Compound	Case	Functional	Remark	Initial-state Ga 1s binding-energy shift (relative to its element's mean in the defect-free film) [eV]	Initial-state Ga 1s binding-energy shift (relative to the same atom without the defect) [eV]
amorphous In-Ga oxide (In:Ga = 1:5)	Ga atom (bonded to 4 O; 1.56 Å from the defect) at an O vacancy (charge +2; the missing O was bonded to 3 Ga; nearest metals Ga at 1.6 Å, Ga at 2.0 Å, Ga at 2.1 Å, In at 2.9 Å and Ga at 3.6 Å)	DFT (r2SCAN)	not checked against measurements; a learned potential made the glass; without the cell's charged background, about 0.2 eV higher per unit of positive charge; with the core hole its sign may differ	0.46	0.81